Relaxed structures from a DFT study of these cases:
- H2 adsorbed on a full inhibitor layer of (diethylamino)trimethylsilane (bound by SiMe3(NEt2) → SiC7H18N* + ½ H2; 1.9 per nm²) on bare Ru(0001)
- the reaction C7H18NSi* + H2 → SiMe3(NEt2) + H* at a full inhibitor layer of (diethylamino)trimethylsilane (bound by SiMe3(NEt2) → SiC7H18N* + ½ H2; 1.9 per nm²) on bare Ru(0001)

They can include metastable forms and reference structures, such as a clean host or a free molecule. Learned potentials proposed many of the starting structures, and made any amorphous part.

A slab (C14H37N2Ru100Si2), relaxed in r2SCAN+rVV10 with the first 50 atoms held:
155
Lattice="13.485 0 0 -6.7425 11.6784 0 0 0 27.5" pbc="T T F"
Ru 0 1.557 6
Ru 2.697 1.557 6
Ru 5.394 1.557 6
Ru 8.091 1.557 6
Ru 10.788 1.557 6
Ru -1.349 3.893 6
Ru 1.348 3.893 6
Ru 4.045 3.893 6
Ru 6.742 3.893 6
Ru 9.439 3.893 6
Ru -2.697 6.229 6
Ru 0 6.229 6
Ru 2.697 6.229 6
Ru 5.394 6.229 6
Ru 8.091 6.229 6
Ru -4.046 8.564 6
Ru -1.349 8.564 6
Ru 1.348 8.564 6
Ru 4.045 8.564 6
Ru 6.742 8.564 6
Ru -5.394 10.9 6
Ru -2.697 10.9 6
Ru 0 10.9 6
Ru 2.697 10.9 6
Ru 5.394 10.9 6
Ru 1.348 0.779 8.126
Ru 4.045 0.779 8.126
Ru 6.742 0.779 8.126
Ru 9.439 0.779 8.126
Ru 12.136 0.779 8.126
Ru 0 3.114 8.126
Ru 2.697 3.114 8.126
Ru 5.394 3.114 8.126
Ru 8.091 3.114 8.126
Ru 10.788 3.114 8.126
Ru -1.349 5.45 8.126
Ru 1.348 5.45 8.126
Ru 4.045 5.45 8.126
Ru 6.742 5.45 8.126
Ru 9.439 5.45 8.126
Ru -2.697 7.786 8.126
Ru 0 7.786 8.126
Ru 2.697 7.786 8.126
Ru 5.394 7.786 8.126
Ru 8.091 7.786 8.126
Ru -4.046 10.121 8.126
Ru -1.349 10.121 8.126
Ru 1.348 10.121 8.126
Ru 4.045 10.121 8.126
Ru 6.742 10.121 8.126
Ru 0 1.569 10.237
Ru 2.706 1.565 10.246
Ru 6.739 3.881 10.24
Ru 9.43 3.89 10.221
Ru -0.001 6.23 10.25
Ru 2.695 6.232 10.248
Ru 4.039 8.57 10.245
Ru 6.745 8.562 10.237
Ru -5.383 10.891 10.248
Ru 5.399 1.56 10.261
Ru 8.088 1.557 10.251
Ru 10.783 1.56 10.267
Ru -1.346 3.891 10.252
Ru 1.349 3.892 10.254
Ru 4.043 3.896 10.252
Ru -2.699 6.231 10.257
Ru 5.39 6.232 10.256
Ru 8.096 6.229 10.262
Ru -4.046 8.578 10.254
Ru -1.35 8.569 10.257
Ru 1.35 8.561 10.253
Ru -2.705 10.896 10.268
Ru -0.006 10.897 10.251
Ru 2.7 10.899 10.251
Ru 5.397 10.886 10.254
Ru 9.433 0.743 12.294
Ru 1.318 0.81 12.286
Ru 4.061 0.797 12.323
Ru 6.761 0.784 12.3
Ru 12.133 0.761 12.303
Ru 2.697 3.148 12.295
Ru 5.399 3.132 12.298
Ru 10.786 3.12 12.328
Ru 0.002 3.156 12.296
Ru 1.345 5.443 12.305
Ru 4.04 5.445 12.305
Ru 9.442 5.434 12.327
Ru -1.307 5.468 12.296
Ru 6.707 5.455 12.306
Ru -2.68 7.776 12.297
Ru 0.001 7.787 12.306
Ru 2.697 7.786 12.302
Ru 5.372 7.793 12.316
Ru 8.077 7.788 12.301
Ru -1.314 10.102 12.29
Ru 1.351 10.119 12.304
Ru 4.017 10.107 12.307
Ru 6.752 10.179 12.339
Ru 8.095 3.112 12.367
Ru -4.031 10.095 12.406
H 6.727 6.983 13.375
C 9.33 3.785 13.981
C -6.561 11.545 14.027
H 0.898 0.775 14.135
H 4.592 0.712 14.229
H 10.407 3.394 14.188
H 9.414 4.908 14.236
H 12.722 0.29 14.451
H -2.89 8.249 14.531
H 8.86 7.923 14.644
H 6.968 0.776 14.84
H 2.875 0.996 14.771
N -4.096 9.96 14.761
H 10.299 0.18 14.998
C 3.826 0.54 15.034
C -3.818 8.526 15.074
H -2.055 10.258 15.08
H 6.095 2.959 15.162
H 1.337 11.174 15.246
H 6.777 8.092 15.27
Si -5.779 10.448 15.329
H 6.618 4.611 15.424
C -2.991 10.747 15.387
C 7.673 0.443 15.625
Si 8.552 3.107 15.596
H 5.578 9.312 15.607
N 8.76 1.401 15.743
H 10.829 1.631 15.83
C 6.759 3.581 15.769
C 6.612 9.017 15.82
C 10.091 0.821 15.873
H 4.245 1.118 15.863
C -3.625 8.153 16.539
H -3.06 10.653 16.475
H -3.524 7.068 16.597
H 1.707 0.732 16.75
H 6.441 3.527 16.814
H 10.601 3.874 16.839
H -0.595 11.104 16.778
C 6.903 0.203 16.92
H 6.689 8.813 16.892
C -5.577 11.474 16.892
C 9.518 3.948 16.968
H 9.265 5.011 17.001
H -2.719 8.583 16.964
C 10.307 0.006 17.142
H 6.4 1.115 17.248
H -4.477 8.443 17.157
H 2.914 10.808 17.163
H 4.595 11.323 17.186
H 0.164 0.052 17.251
H -5.085 10.913 17.692
H 0.829 11.563 17.72
H 9.261 3.518 17.94
H 10.11 0.606 18.034

A slab (C21H54N3Ru100Si3), relaxed in r2SCAN+rVV10 with the first 50 atoms held:
181
Lattice="13.485 0 0 -6.7425 11.6784 0 0 0 27.5" pbc="T T F"
Ru 0 1.557 6
Ru 2.697 1.557 6
Ru 5.394 1.557 6
Ru 8.091 1.557 6
Ru 10.788 1.557 6
Ru -1.349 3.893 6
Ru 1.348 3.893 6
Ru 4.045 3.893 6
Ru 6.742 3.893 6
Ru 9.439 3.893 6
Ru -2.697 6.229 6
Ru 0 6.229 6
Ru 2.697 6.229 6
Ru 5.394 6.229 6
Ru 8.091 6.229 6
Ru -4.046 8.564 6
Ru -1.349 8.564 6
Ru 1.348 8.564 6
Ru 4.045 8.564 6
Ru 6.742 8.564 6
Ru -5.394 10.9 6
Ru -2.697 10.9 6
Ru 0 10.9 6
Ru 2.697 10.9 6
Ru 5.394 10.9 6
Ru 1.348 0.779 8.126
Ru 4.045 0.779 8.126
Ru 6.742 0.779 8.126
Ru 9.439 0.779 8.126
Ru 12.136 0.779 8.126
Ru 0 3.114 8.126
Ru 2.697 3.114 8.126
Ru 5.394 3.114 8.126
Ru 8.091 3.114 8.126
Ru 10.788 3.114 8.126
Ru -1.349 5.45 8.126
Ru 1.348 5.45 8.126
Ru 4.045 5.45 8.126
Ru 6.742 5.45 8.126
Ru 9.439 5.45 8.126
Ru -2.697 7.786 8.126
Ru 0 7.786 8.126
Ru 2.697 7.786 8.126
Ru 5.394 7.786 8.126
Ru 8.091 7.786 8.126
Ru -4.046 10.121 8.126
Ru -1.349 10.121 8.126
Ru 1.348 10.121 8.126
Ru 4.045 10.121 8.126
Ru 6.742 10.121 8.126
Ru 0.004 1.57 10.249
Ru 6.747 3.884 10.245
Ru 9.429 3.89 10.223
Ru 5.395 6.225 10.246
Ru 1.339 8.565 10.226
Ru 4.033 8.563 10.246
Ru 6.749 8.557 10.247
Ru -0.002 10.903 10.246
Ru 2.699 10.896 10.245
Ru 2.704 1.566 10.257
Ru 5.401 1.557 10.255
Ru 8.091 1.56 10.257
Ru 10.79 1.565 10.274
Ru -1.345 3.89 10.254
Ru 1.344 3.902 10.263
Ru 4.049 3.893 10.251
Ru -2.696 6.226 10.265
Ru 0.009 6.227 10.263
Ru 2.685 6.232 10.251
Ru 8.1 6.228 10.255
Ru -4.052 8.577 10.253
Ru -1.354 8.569 10.254
Ru -5.382 10.89 10.254
Ru -2.706 10.897 10.263
Ru 5.398 10.887 10.26
Ru 9.445 0.735 12.311
Ru 1.329 0.792 12.302
Ru 4.073 0.794 12.307
Ru 6.753 0.773 12.3
Ru 12.142 0.771 12.306
Ru -0.017 3.126 12.291
Ru 2.707 3.117 12.294
Ru 5.422 3.116 12.299
Ru 10.789 3.127 12.335
Ru 4.084 5.42 12.27
Ru 9.432 5.446 12.338
Ru -1.327 5.464 12.295
Ru 6.718 5.471 12.288
Ru -2.681 7.78 12.295
Ru -0.01 7.808 12.292
Ru 2.736 7.784 12.32
Ru 5.404 7.798 12.293
Ru 8.07 7.769 12.286
Ru -1.312 10.123 12.284
Ru 1.335 10.132 12.284
Ru 4.032 10.12 12.292
Ru 6.754 10.164 12.34
Ru 8.081 3.116 12.377
Ru 1.357 5.45 12.396
Ru -4.02 10.092 12.406
C 9.29 3.823 14.006
C -6.523 11.452 14.076
H 0.956 0.658 14.179
H 10.352 3.411 14.217
H 9.409 4.955 14.227
H 4.334 0.828 14.338
C 3.416 7.69 14.334
H 9.606 0.568 14.386
H 2.339 3.532 14.416
H -2.767 8.258 14.441
H 12.773 0.208 14.508
H 4.322 7.088 14.538
H -0.596 5.54 14.633
H -4.481 7.841 14.63
H 3.624 8.699 14.725
H -0.299 7.876 14.819
N -4.04 9.898 14.781
H 3.484 4.786 14.896
N 1.482 5.405 14.85
H 6.783 7.981 14.897
H 0.002 3.934 14.989
C -3.685 8.474 15.036
H 0.841 9.186 15.045
H 2.726 0.949 15.108
H 5.993 3.557 15.103
C 2.5 4.367 15.138
H -2.018 10.323 15.103
H 0.643 11.59 15.109
C 3.722 0.53 15.218
H 6.42 1.342 15.316
C 0.119 4.99 15.269
Si -5.748 10.283 15.319
Si 2.026 7.053 15.379
C 0.549 8.205 15.435
C -2.987 10.716 15.449
C 9.643 0.885 15.476
H 10.491 1.577 15.533
Si 8.427 3.296 15.623
H 6.723 5.064 15.626
C 6.753 8.737 15.687
C 7.222 0.764 15.784
N 8.433 1.573 15.834
C 6.704 3.984 15.815
H 5.705 9.037 15.79
H 4.149 10.868 15.875
H 4.21 1.037 16.055
H 2.439 10.552 16.154
C 3.223 11.304 16.262
C 2.533 3.726 16.521
H -3.237 6.975 16.475
C -3.383 8.057 16.471
H 0.188 8.339 16.46
H -3.041 10.537 16.528
H 3.421 3.094 16.573
H 7.06 8.284 16.634
H 1.663 3.086 16.687
C -0.295 5.205 16.722
H 6.34 3.826 16.836
H -1.328 4.867 16.831
H 9.642 5.048 16.944
H -2.467 8.505 16.855
H 1.562 0.457 16.961
C 9.473 3.973 17.027
H -0.273 6.26 16.994
C -5.671 11.161 16.985
H 10.449 3.481 17.059
C 2.717 7.006 17.136
H -0.838 11.3 17.081
C 6.774 0.28 17.16
H 3.647 6.436 17.198
H -4.2 8.289 17.157
H 2.591 4.454 17.327
H 6.783 11.321 17.318
H 3.353 11.525 17.324
H 0.316 4.656 17.435
H 2.965 8.041 17.396
H 0.828 11.407 17.662
H 6.506 1.128 17.796
H -5.178 10.554 17.75
H 2.024 6.633 17.893
H 8.979 3.781 17.983

A slab (C14H37N2Ru100Si2), relaxed in r2SCAN+rVV10 with the first 50 atoms held:
155
Lattice="13.485 0 0 -6.7425 11.6784 0 0 0 27.5" pbc="T T F"
Ru 0 1.557 6
Ru 2.697 1.557 6
Ru 5.394 1.557 6
Ru 8.091 1.557 6
Ru 10.788 1.557 6
Ru -1.349 3.893 6
Ru 1.348 3.893 6
Ru 4.045 3.893 6
Ru 6.742 3.893 6
Ru 9.439 3.893 6
Ru -2.697 6.229 6
Ru 0 6.229 6
Ru 2.697 6.229 6
Ru 5.394 6.229 6
Ru 8.091 6.229 6
Ru -4.046 8.564 6
Ru -1.349 8.564 6
Ru 1.348 8.564 6
Ru 4.045 8.564 6
Ru 6.742 8.564 6
Ru -5.394 10.9 6
Ru -2.697 10.9 6
Ru 0 10.9 6
Ru 2.697 10.9 6
Ru 5.394 10.9 6
Ru 1.348 0.779 8.126
Ru 4.045 0.779 8.126
Ru 6.742 0.779 8.126
Ru 9.439 0.779 8.126
Ru 12.136 0.779 8.126
Ru 0 3.114 8.126
Ru 2.697 3.114 8.126
Ru 5.394 3.114 8.126
Ru 8.091 3.114 8.126
Ru 10.788 3.114 8.126
Ru -1.349 5.45 8.126
Ru 1.348 5.45 8.126
Ru 4.045 5.45 8.126
Ru 6.742 5.45 8.126
Ru 9.439 5.45 8.126
Ru -2.697 7.786 8.126
Ru 0 7.786 8.126
Ru 2.697 7.786 8.126
Ru 5.394 7.786 8.126
Ru 8.091 7.786 8.126
Ru -4.046 10.121 8.126
Ru -1.349 10.121 8.126
Ru 1.348 10.121 8.126
Ru 4.045 10.121 8.126
Ru 6.742 10.121 8.126
Ru 5.394 1.557 10.248
Ru -1.346 3.892 10.242
Ru 6.747 3.889 10.244
Ru 9.43 3.888 10.224
Ru -2.694 6.232 10.249
Ru -0.004 6.23 10.245
Ru 2.698 6.234 10.249
Ru -4.047 8.566 10.248
Ru 1.352 8.561 10.243
Ru 4.033 8.556 10.225
Ru -2.695 10.901 10.245
Ru 0.001 1.557 10.255
Ru 2.701 1.555 10.259
Ru 8.093 1.563 10.253
Ru 10.79 1.556 10.256
Ru 1.348 3.888 10.252
Ru 4.048 3.886 10.253
Ru 5.397 6.231 10.268
Ru 8.092 6.233 10.254
Ru -1.35 8.57 10.26
Ru 6.744 8.56 10.265
Ru -5.391 10.898 10.252
Ru -0.003 10.901 10.257
Ru 2.697 10.902 10.251
Ru 5.394 10.901 10.257
Ru 9.464 0.746 12.293
Ru 1.371 0.761 12.338
Ru 4.035 0.776 12.296
Ru 6.756 0.787 12.326
Ru 12.131 0.768 12.33
Ru 0.002 3.116 12.321
Ru 2.716 3.088 12.295
Ru 5.401 3.113 12.291
Ru 10.786 3.117 12.325
Ru 1.333 5.446 12.311
Ru 4.073 5.403 12.308
Ru -1.322 5.47 12.282
Ru 6.73 5.461 12.294
Ru 9.444 5.464 12.325
Ru -2.69 7.795 12.301
Ru -0.012 7.797 12.292
Ru 2.71 7.804 12.347
Ru 5.399 7.783 12.339
Ru 8.104 7.796 12.305
Ru -4.045 10.121 12.306
Ru -1.343 10.109 12.303
Ru 1.321 10.132 12.292
Ru 4.041 10.123 12.338
Ru 6.78 10.122 12.296
Ru 8.112 3.135 12.364
H 0.001 1.562 13.384
C 9.362 3.879 13.963
C 3.908 8.47 14.013
H 10.402 3.415 14.193
H 9.543 5.014 14.176
H 4.961 8.044 14.228
H 6.995 0.847 14.316
H 1.443 5.12 14.289
H 3.889 5.229 14.347
H 4.028 9.589 14.258
H 0.768 6.729 14.731
H 6.137 2.24 15.029
H 6.322 4.543 15
C 1.28 5.853 15.142
H 0.925 9.153 15.059
C 6.777 1.396 15.301
H 2.546 3.406 15.334
H 8.841 0.023 15.377
C 3.63 5.288 15.463
H 5.091 0.117 15.626
Si 8.502 3.534 15.624
H -0.603 4.927 15.584
Si 3.031 7.925 15.624
H 10.019 1.271 15.657
H 4.248 3.254 15.728
H 7.405 5.725 15.724
N 2.572 6.237 15.664
N 8.011 1.885 15.834
C 7.056 4.69 15.798
C 3.36 3.863 15.904
H 4.541 5.666 15.93
C 9.062 0.881 16.026
C 1.5 8.925 15.963
C 0.33 5.156 16.108
C 6.002 0.409 16.155
H -0.166 11.18 16.346
H 1.775 9.865 16.441
H 0.743 4.227 16.499
H 0.848 8.385 16.654
H 6.563 4.558 16.765
H 10.135 4.952 16.799
H 5.197 7.605 16.844
H 10.657 3.272 16.87
C 9.783 3.925 16.932
H 0.106 5.817 16.948
H 3.112 3.826 16.967
C 4.288 8.193 16.985
H 4.591 9.243 17.003
H 5.732 0.863 17.111
C 9.226 0.445 17.477
H 3.277 11.377 17.569
H 8.301 0.019 17.869
H 9.366 3.84 17.938
H 3.869 7.943 17.962
H 9.491 1.298 18.102

A slab (C14H37N2Ru100Si2), relaxed in r2SCAN+rVV10 with the first 50 atoms held:
155
Lattice="13.485 0 0 -6.7425 11.6784 0 0 0 27.5" pbc="T T F"
Ru 0 1.557 6
Ru 2.697 1.557 6
Ru 5.394 1.557 6
Ru 8.091 1.557 6
Ru 10.788 1.557 6
Ru -1.348 3.893 6
Ru 1.348 3.893 6
Ru 4.045 3.893 6
Ru 6.742 3.893 6
Ru 9.44 3.893 6
Ru -2.697 6.228 6
Ru 0 6.228 6
Ru 2.697 6.228 6
Ru 5.394 6.228 6
Ru 8.091 6.228 6
Ru -4.045 8.564 6
Ru -1.348 8.564 6
Ru 1.348 8.564 6
Ru 4.045 8.564 6
Ru 6.742 8.564 6
Ru -5.394 10.9 6
Ru -2.697 10.9 6
Ru 0 10.9 6
Ru 2.697 10.9 6
Ru 5.394 10.9 6
Ru 1.348 0.779 8.126
Ru 4.045 0.779 8.126
Ru 6.742 0.779 8.126
Ru 9.44 0.779 8.126
Ru 12.136 0.779 8.126
Ru 0 3.114 8.126
Ru 2.697 3.114 8.126
Ru 5.394 3.114 8.126
Ru 8.091 3.114 8.126
Ru 10.788 3.114 8.126
Ru -1.348 5.45 8.126
Ru 1.348 5.45 8.126
Ru 4.045 5.45 8.126
Ru 6.742 5.45 8.126
Ru 9.44 5.45 8.126
Ru -2.697 7.786 8.126
Ru 0 7.786 8.126
Ru 2.697 7.786 8.126
Ru 5.394 7.786 8.126
Ru 8.091 7.786 8.126
Ru -4.045 10.121 8.126
Ru -1.348 10.121 8.126
Ru 1.348 10.121 8.126
Ru 4.045 10.121 8.126
Ru 6.742 10.121 8.126
Ru 5.394 1.556 10.248
Ru -1.349 3.893 10.242
Ru 4.05 3.887 10.246
Ru 6.747 3.887 10.245
Ru 9.431 3.888 10.223
Ru -0.004 6.229 10.246
Ru 2.698 6.233 10.25
Ru -4.047 8.568 10.25
Ru 1.353 8.562 10.243
Ru 4.034 8.557 10.225
Ru -5.391 10.895 10.246
Ru -2.697 10.901 10.246
Ru 0.001 1.558 10.256
Ru 2.701 1.555 10.264
Ru 8.096 1.564 10.254
Ru 10.791 1.556 10.257
Ru 1.348 3.889 10.259
Ru -2.693 6.23 10.252
Ru 5.396 6.23 10.267
Ru 8.093 6.233 10.255
Ru -1.35 8.569 10.258
Ru 6.744 8.561 10.264
Ru -0.002 10.9 10.256
Ru 2.697 10.902 10.253
Ru 5.394 10.9 10.26
Ru 9.461 0.748 12.295
Ru 1.349 0.756 12.33
Ru 4.051 0.769 12.299
Ru 6.756 0.784 12.326
Ru 12.14 0.769 12.303
Ru -0.01 3.107 12.315
Ru 2.719 3.089 12.314
Ru 5.403 3.112 12.29
Ru 10.798 3.106 12.334
Ru 4.072 5.4 12.308
Ru -1.321 5.474 12.286
Ru 1.334 5.46 12.315
Ru 6.73 5.462 12.293
Ru 9.444 5.462 12.324
Ru -2.688 7.796 12.301
Ru -0.012 7.797 12.292
Ru 2.712 7.803 12.348
Ru 5.401 7.783 12.337
Ru 8.103 7.797 12.304
Ru -4.04 10.119 12.309
Ru -1.344 10.11 12.301
Ru 1.32 10.132 12.294
Ru 4.04 10.123 12.34
Ru 6.775 10.139 12.297
Ru 8.112 3.134 12.366
H 1.348 2.327 13.385
C 9.374 3.873 13.959
C 3.911 8.474 14.01
H 10.417 3.411 14.19
H 9.555 5.008 14.173
H 4.963 8.046 14.225
H 6.986 0.844 14.329
H 1.481 5.106 14.3
H 3.897 5.208 14.347
H 4.034 9.593 14.257
H 0.785 6.704 14.743
H 6.358 4.554 15.012
H 6.148 2.235 15.061
H 0.91 9.122 15.059
C 1.31 5.835 15.153
C 6.791 1.39 15.318
H 8.853 0.01 15.369
H 2.616 3.402 15.437
C 3.67 5.302 15.468
H 10.039 1.254 15.636
Si 8.528 3.522 15.627
H -0.559 4.89 15.611
Si 3.039 7.931 15.623
H 5.105 0.118 15.679
N 2.601 6.239 15.666
N 8.035 1.875 15.832
H 4.33 3.289 15.789
C 7.088 4.683 15.816
H 7.446 5.716 15.762
H 4.587 5.711 15.893
C 9.084 0.867 16.015
C 3.437 3.89 15.967
C 1.498 8.915 15.959
C 0.375 5.131 16.127
C 6.031 0.402 16.185
H 1.768 9.866 16.418
H -0.138 11.169 16.356
H 0.8 4.209 16.518
H 0.86 8.38 16.668
H 6.589 4.538 16.778
H 10.176 4.93 16.791
H 5.206 7.634 16.846
H 10.694 3.249 16.852
C 9.822 3.904 16.924
H 3.218 3.891 17.037
H 0.149 5.792 16.967
C 4.292 8.216 16.983
H 4.588 9.269 16.996
H 5.789 0.852 17.151
C 9.262 0.433 17.465
H 3.31 11.362 17.55
H 8.34 0.012 17.869
H 9.415 3.818 17.934
H 3.875 7.968 17.962
H 9.538 1.286 18.085
